TaNbRhPt in Pmmm, no. 47
functional: DFT-r2SCAN
plasma frequency: 6.87 eV
rms Fermi velocity: 6.62 ×10⁵ m/s
resistivity times mean free path: 7.32 ×10⁻¹⁶ Ω m²
lowest plasma frequency: 6.68 eV
highest plasma frequency: 7.10 eV
resistivity times mean free path along best axis: 7.13 ×10⁻¹⁶ Ω m²

ScBe13 in Fm-3c
functional: DFT-r2SCAN
mean Bader basin volume (Sc): 11.2 Å³
mean Bader basin volume (Be): 8.8 Å³

La2Cu3Zn4Al in P-4m2, no. 115
functional: DFT-r2SCAN
width of hyperbolic range: 0.00 eV
mean interband ε2 from 800 to 2500 nm: 44

La3Pt2Sn7 in Cmmm
functional: DFT-r2SCAN
mean Bader basin volume (La): 24.1 Å³
mean Bader basin volume (Pt): 26.3 Å³
mean Bader basin volume (Sn): 26.9 Å³